{"formula": "ferroelectric LiTaO3", "sg": "R3c", "case": "Ni on Li's site, with the pure elements as reservoirs", "xc": "rev-vdW-DF2 with HSE06 band edges", "remark": "not checked against measurements", "formation energy with Fermi level in mid gap [eV]": 2.87, "most stable charge with Fermi level in mid gap [e]": 1}
{"formula": "anatase TiO2", "sg": "I41/amd", "case": "Cr on Ti's site, charge +1, spin 1/2, about Cs symmetry, nucleus: Ti with 6 O at 1.87 to 2.02 Å, 3.0 Å from the atom with the most spin, mean of 2 alike", "xc": "r²SCAN on HSE06 geometries", "net spin on the atom (in its Voronoi cell) [electrons]": 0.009}
{"formula": "α-cristobalite SiO2(101) with 4.9 single silanols per nm²", "case": "reaction O-SnCl3* + NH3 → O-SnCl2(NH2)* + HCl (co-reactant's ligand exchange; following O-H* + SnCl4 → O-SnCl3* + HCl; the grafted Sn is bonded to one O of the surface), 1.63 nm² cell", "xc": "transition-state theory on RPBE//r²SCAN+rVV10", "remark": "r2SCAN+rVV10 missed its lab check on barriers; a lower path may exist", "log10 of the rate of crossing the barrier in s⁻¹ (from the gas at 1 Torr, per free site, 300 °C)": -1.0, "log10 of the rate of crossing the barrier in s⁻¹ (from the gas at 1 Torr, per free site, 400 °C)": -0.6, "log10 of the rate constant of crossing the barrier in s⁻¹ (from the adsorbed state, 100 °C)": -3.8, "log10 of the rate constant of crossing the barrier in s⁻¹ (from the adsorbed state, 200 °C)": -0.5, "log10 of the rate constant of crossing the barrier in s⁻¹ (from the adsorbed state, 300 °C)": 1.7, "log10 of the rate constant of crossing the barrier in s⁻¹ (from the adsorbed state, 400 °C)": 3.2}
{"formula": "Co", "sg": "Fm3̄m", "case": "freestanding 2.94-nm-thick (100)-oriented thin film, 17 atomic layers thick, [001] transport direction, T = 300 K", "xc": "r²SCAN on rescaled PBEsol geometries", "remark": "not checked against measurements; a lower magnetic state may have been missed", "ballistic conductance per width (Fermi level shifted by -0.2 eV) [G₀/nm]": 46.2, "ballistic conductance per width (Fermi level shifted by -0.1 eV) [G₀/nm]": 46.0, "ballistic conductance per width (Fermi level shifted by +0.1 eV) [G₀/nm]": 46.7, "ballistic conductance per width (Fermi level shifted by +0.2 eV) [G₀/nm]": 48.6}
{"formula": "Si vacancy near the Si₂N₂O/Si(001) interface", "case": "9.0 Å into the Si from interface 2, at a site bonded to 4 Si", "xc": "HISS", "remark": "one site in one model; the defect moves or rebonds away from this site; a broken-symmetry spin state; the same calculation in HSE06 missed its lab check", "effective correlation energy U (charge -1) [eV]": 0.29}
{"formula": "Aurivillius-phase SrBi₂Ta₂O₉", "sg": "Cmc2₁", "case": "interstitial Mg, chemical potentials referenced to the elemental phases", "xc": "rev-vdW-DF2 with HSE06 band edges", "remark": "a lower state may be missing; not checked against measurements", "formation energy with Fermi level in mid gap [eV]": -2.75, "most stable charge with Fermi level in mid gap [e]": 2}
{"formula": "aqueous Al(OH)₂(H₂O)-NHAl(OH)₂(H₂O) + HBr reaction (Al–N cleavage, AlN cluster model)", "case": "via initial addition of the incoming ligand to the metal, 1 M etchant as a preformed complex, 3 added explicit waters", "xc": "ωB97M-V/SMD//B3LYP-D4", "remark": "this method missed its lab check; the change with temperature is unreliable; the metal has fewer neighbors than in many solids, so may react far more easily than its film; the metal may hold too few waters; ωB97M-V's barriers on metals are below measured ones; forms with a further bridge, which can be much lower, were left out", "Gibbs energy barrier at 80 °C (largest rise from the reactants or any minimum reached first) [kJ/mol]": 78.5, "log10 of the Eyring rate per bond in s⁻¹ (80 °C, 1 mol/L of preassociated etchant)": 1.2}
{"formula": "reaction Rh(MeCp)(chd)* + H* → Rh(chd)* + MeCpH* on Rh(100)", "case": "MeCpH: 1-methylcyclopentadiene, chd: 1,3-cyclohexadiene", "xc": "harmonic transition-state theory on optB88-vdW//rev-vdW-DF2", "remark": "the same calculation in rev-vdW-DF2 missed its lab check on barriers; an adsorbed state has a lower form, perhaps behind a barrier; the path may rise further; only an estimate, as no saddle converged", "log10 of the forward rate constant in s⁻¹ (200 °C, per site at unit coverages)": 10.4, "log10 of the forward rate constant in s⁻¹ (300 °C, per site at unit coverages)": 10.8, "log10 of the forward rate constant in s⁻¹ (400 °C, per site at unit coverages)": 11.1}
{"formula": "Cl transfer to the surface (Si₂Cl₆* → SiCl₂SiCl₃* + Cl*) on the Si-terminated (112) slab of tetragonal MoSi₂ with a preadsorbed Mo layer of 19.4 atoms nm⁻²", "case": "cell cross-section 1.24 nm^2", "xc": "rev-vdW-DF2", "remark": "this method missed its lab check on clean surfaces' barriers; no saddle, as the path falls straight to the products; a reactant or product has no intact minimum; further bonds break past the saddle", "energy of the proposed path's top relative to the gas-phase reactant [eV]": -1.93}
{"formula": "CH₂CH₂OH on Mo(110) with 10.7 preadsorbed CO per nm²", "case": "cell cross-section 1.12 nm^2", "xc": "optB88-vdW//rev-vdW-DF2", "remark": "the same calculation in rev-vdW-DF2 missed its lab check on clean surfaces", "formation energy (against CH4(g), H2O(g) and H2(g)) [eV]": 1.97, "change in adsorption energy from the clean surface (positive if weaker) [eV]": 1.09}
{"formula": "fluorinated monoclinic HfO₂(001) with 7.6 × 10¹⁴ bridging F atoms/cm²", "case": "C atom (bonded to H, 2 C and Ru, and to Hf of the surface) of intact adsorbed Ru(EtCp)2, 0.95 nm⁻² coverage", "xc": "r²SCAN on r²SCAN+rVV10 geometries", "remark": "one of several forms of this termination; the surface is metastable, as it has a lower form", "Bader charge of C (ground state) [e]": -0.32, "Bader charge of C (with the core hole, counting its charge) [e]": -1.29, "adsorbate's gain of Bader electrons with the core hole (which overstates the charge transfer)": 0.10}
{"formula": "clean dimer-reconstructed Si(001)-2×1, four dimers per supercell", "case": "neutral Te atom on Si's site, periodic surface cell, 1.18 nm²", "xc": "r²SCAN+rVV10", "remark": "includes a rearrangement of the surface", "mean length of the Te atom's bonds to the host (in the top atomic layer) [Å]": 2.66, "mean length of the Te atom's bonds to the host (in the third atomic layer (under a dimer row)) [Å]": 2.60, "mean length of the Te atom's bonds to the host (in the fourth atomic layer (under a dimer row)) [Å]": 2.80}
{"formula": "unsaturated bond on a Ge atom bonded to three other Ge atoms, close to the interface of GeO₂ on Ge(001)", "case": "1.5 Å into the Ge from interface 2, total charge 0, reaction: Ge-H + H′2 → Ge-H′ + HH′", "xc": "HISS", "remark": "one path at one site in one model; more than one step, with one saddle converged; not checked against measurements", "energy of the transition state relative to the neutral passivated site alone and H2 in the gas [eV]": 2.45}
{"formula": "transition state of the gas-phase reaction Ru(C2H5)Cp(CO)2 + C6H5OH → Ru(OC6H5)Cp(CO)2 + C2H6", "case": "singlet path, step 1 of 2; second reactant: a molecular model of a phenolic hydroxyl; surface modeled: an oxidised carbon mask, or a resist", "xc": "ωB97X-D3(BJ)", "magnitude of the imaginary frequency [cm-1]": 949, "Ru-H distance (additional bond between the two reactants) [Å]": 1.97, "Ru-H Mayer bond order (additional bond between the two reactants)": 0.16, "total Hirshfeld charge on the first reactant's atoms [e]": 0.43}
{"formula": "bare NiAl(110) surface", "case": "ordered monolayer of the carboxylic acid C11H5F17O2 (R-COOH → RCOO* + ½ H2, R = 1H,1H,2H,2H-perfluorodecyl), coverage 2.89 molecules nm⁻², 1 per surface cell", "xc": "rev-vdW-DF2", "number of gauche bonds in the tails [per cell]": 0, "mean number of bonds to the surface [per molecule]": 2, "mean bond length from the molecule's O to the surface's Al [Å]": 1.90}
{"formula": "HCOO adsorbed on the Ru(101̄5) surface with 1.8 preadsorbed EtCp ligands per nm²", "case": "cell cross-section 1.69 nm^2", "xc": "optB88-vdW//rev-vdW-DF2", "remark": "the same calculation in rev-vdW-DF2 missed its lab check on clean surfaces", "formation energy (against H2O(g), CH4(g) and H2(g)) [eV]": -0.19}
{"formula": "[Au(SO₄)₂(H₂O)₂]⁻ anion in water", "case": "square planar, singlet, ligand bound by 2 sulfuryl O; ligand, in any protonation state: sulfate", "xc": "B3LYP-D4/C-PCM with no outer waters", "bond length from Au to the ligand's sulfuryl O [Å]": 1.990, "bond length from Au to water [Å]": 2.047}
{"formula": "Ge(111)-Cl surface with 3.2 nm⁻² of additional adsorbed Cl on top of one Cl per top Ge atom", "case": "reaction 1/2 Cl2(g) → Cl(surface), 1.25 nm^2 surface supercell", "xc": "rev-vdW-DF2//r²SCAN+rVV10", "remark": "r2SCAN+rVV10 missed its lab check on metals; a rebuilt layer, which a real surface needn't reach", "mean reaction energy (from zero up to this coverage) [eV]": -0.84, "mean reaction energy (from 1.6 per nm² up to this coverage) [eV]": -1.05}
{"formula": "pre-reaction complex of the gas-phase insertion TaF₅ + SiHCl → Ta(SiHClF)F₄", "case": "spin singlet", "xc": "ωB97M-V//ωB97X-D3(BJ)", "remark": "not checked against measurements", "enthalpy at 298 K relative to the separated reactants [kJ/mol]": -86.0}
{"formula": "Ga vacancy decorated with H near the interface of an Al₂O₃ overlayer on GaN(0001)", "case": "3.4 Å deep in GaN, interface 1, Ga-face (0001) GaN/Al₂O₃", "xc": "HSE06", "remark": "one site in one model", "net spin moment (charge state -1) [μB]": 1, "length of the H atom's shortest bond, to N (charge state -1) [Å]": 1.028, "intrinsic atomic orbital (IAO) charge of the H atom (charge state -1) [e]": 0.33, "largest Hirshfeld spin of one atom, on N (charge state -1) [μB]": 0.74}
{"formula": "bare Cu(111) slab", "case": "N atom (bonded to 2 C and Si, and to Cu of the surface) of intact adsorbed SiH2(NMe2)2, 1.14 nm⁻² coverage", "xc": "PBEsol ΔSCF on r²SCAN+rVV10 geometries", "remark": "not checked against measurements", "core-level N 1s binding-energy shift (relative to N bonded to 2 C and Si in gaseous SiH2(NMe2)2, after adding the adsorbate-free surface's work function) [eV]": -0.21}
{"formula": "Ir1 O2", "sg": "P4₂/mnm", "case": "Sᵢ diffusion, resting state S_O plus kicked-out O, rate-limiting saddle of three-dimensional migration, CN = 1 O, off-lattice host O", "xc": "r2SCAN", "vibrational energy ħω of S in the fixed host (lower of two modes across the path) [meV]": 83, "vibrational energy ħω of S in the fixed host (higher of two modes across the path) [meV]": 93}
{"formula": "amorphous GaZnO_x (Ga/Zn = 1/1)", "case": "Zn atom (bonded to 4 O; 2.49 Å from the defect) at interstitial H (charge -1; as a hydroxyl; nearest metals Zn at 2.4 Å, Zn at 2.4 Å, Zn at 2.5 Å, Zn at 2.6 Å and Ga at 2.7 Å)", "xc": "r2SCAN", "remark": "such values missed their lab check; a learned potential made the glass; metals trap two of the electrons; includes a lasting rearrangement of the glass", "quadrupole coupling C_Q of ⁶⁷Zn [MHz]": 19.6, "field-gradient asymmetry η": 0.59}
{"formula": "B1 N1", "sg": "F4̄3m", "case": "PKA on the N sublattice, coordination 4 B, 184-atom box, 0 K, recoil angle ≈3° to [1̄1̄1̄] and 3° to a PKA-to-neighbor bond vector, impact parameter b = 0.1 Å for B 1.6 Å ahead", "xc": "r²SCAN molecular dynamics", "farthest excursion of the struck atom (after a recoil of 32.6 eV) [Å]": 0.82, "farthest excursion of the struck atom (after a recoil of 35.7 eV) [Å]": 0.84, "farthest excursion of the struck atom (after a recoil of 42.8 eV) [Å]": 0.89, "farthest excursion of the struck atom (after a recoil of 51.4 eV) [Å]": 0.94, "farthest excursion of the struck atom (after a recoil of 61.6 eV) [Å]": 0.98, "farthest excursion of the struck atom (after a recoil of 74 eV) [Å]": 1.03}
{"formula": "interstitial B at the coincidence interface of Al3Sc(111) with N-terminated WC-type TaN(0001)", "case": "one solute atom per 0.87 nm², matched at 1:4 surface cells, rotated by 0°, TaN strained by -1.6% and -1.6%", "xc": "PBEsol", "remark": "the same calculation in r2SCAN missed its lab check; an idealized interface, with no sites tried inside the TaN; the conductor would break within itself first; the fracture surfaces are metastable", "Rice-Wang change in the work of separation per solute atom (negative if embrittling) (solute on the Al3Sc fracture surface) [eV]": -0.82}
{"formula": "non-crystalline SnO₂", "case": "reaction Sn-O + H2 → Sn-H + H-O of one molecule with one Sn-O bond, lowest value found among bonds of this type", "xc": "PBE0-D3(BJ) on r²SCAN+rVV10 geometries", "remark": "the same calculation in r2SCAN+rVV10 missed its lab check on reaction energies; a learned potential made the glass; the search is unsure in glasses with a metal; reducing the cations instead may be far more favourable; the attacked bond doesn't fully break", "reaction energy (from the free gas and the empty glass, negative if favourable) [eV]": -0.85}
{"formula": "amorphous Ta2O5 between TiN(001) electrodes with 5.2 more O per nm²", "case": "Ti atom (bonded to 1 O at 1.81 Å and 5 N at 2.04 to 2.23 Å; bonded to the added O; in the electrode's outer plane) at interstitial O (1.8 Å into the amorphous Ta2O5 from the electrode's outer plane) in a stack", "xc": "LAK ΔSCF on r²SCAN geometries", "remark": "atoms' shifts narrowly missed their lab check; one small model of the interface; includes a wider rearrangement of the stack; atoms move off their sites", "core-level Ti 2p3/2 binding energy (from the Fermi level, calibrated to one measured line) [eV]": 455.87, "core-level Ti 2p binding-energy shift (relative to the mean line inside the electrode without the defect) [eV]": 0.96}
{"formula": "Ga1 In1 O4 Zn1", "sg": "R3m", "case": "Zn-site Pb, modeled as ordered, 1 x 10^20 defects per cm^3 of charge +2, ignoring phonon scattering by free carriers, mean over all directions", "xc": "HSE06 (partly with r²SCAN force constants) + T-matrix and Boltzmann transport", "remark": "the same calculation in r2SCAN missed its lab check on dopants that give free carriers; the real, disordered material conducts heat much less well", "lattice thermal conductivity at 300 K (with only the defect's mass change) [W/(m K)]": 18.2}
{"formula": "amorphous In-Ga-Zn oxide (In:Ga:Zn = 1:1:2)", "case": "hydroxyl's H at interstitial H (charge -1; with two electrons trapped on metals)", "xc": "LAK on r²SCAN geometries", "remark": "such values missed their lab check, which had only other elements; a learned potential made the glass; most sites may ionize in a larger cell; some sites aren't minima in HSE06; most sites include a lasting rearrangement of the glass; most sites are probably less stable than at charge +1", "size of the quadrupole coupling C_Q of ²H (mean over the 12 sites where its O is bonded to 1 In and 2 Zn) [MHz]": 0.238, "size of the quadrupole coupling C_Q of ²H (mean over the 4 sites where its O is bonded to 3 Zn) [MHz]": 0.222}
{"formula": "gas-phase protolysis Hf(N(CH3)2)3Cp + HCOOH → Hf(N(CH3)2)2(HCOO)Cp + HN(CH3)2", "xc": "collision theory for hard spheres 5 Å across", "remark": "not checked against measurements; no saddle was found, and the real rate may be far lower", "log10 of an upper bound on the rate constant in cm³ molecule⁻¹ s⁻¹ (100 °C, high-pressure limit)": -9.5, "log10 of an upper bound on the rate constant in cm³ molecule⁻¹ s⁻¹ (200 °C, high-pressure limit)": -9.4, "log10 of an upper bound on the rate constant in cm³ molecule⁻¹ s⁻¹ (300 °C, high-pressure limit)": -9.4, "log10 of an upper bound on the rate constant in cm³ molecule⁻¹ s⁻¹ (400 °C, high-pressure limit)": -9.3}
{"formula": "gas-phase reaction CoCp(CO)2 + SiH(OSiH3)3 → CoH(CO)2 + Si(OSiH3)3(cyclo[CHCHCHCHCH])", "case": "second reactant: a molecular model of a hydride; surface modeled: silica", "xc": "ωB97X-D3(BJ)", "reaction entropy at 298 K and 1 bar [J/(mol K)]": 32.9, "zero-point contribution to the reaction enthalpy [kJ/mol]": -15.4}
{"formula": "bare tetragonal SrTiO3(001), SrO-ended", "case": "ordered monolayer of the phosphonic acid C10H6F17O3P (R-PO(OH)2 → RPO3H* + H*, R = 1H,1H,2H,2H-perfluorodecyl, H* on a surface anion)", "xc": "rev-vdW-DF2", "remark": "this kind of calculation missed its lab check; at one density or more, protons moved, so the layer isn't quite the equation's product; at one density or more, includes a rearrangement of the surface", "packing density with the lowest energy per molecule (out of 1.65, 2.2 and 3.3) [molecules/nm²]": 2.20}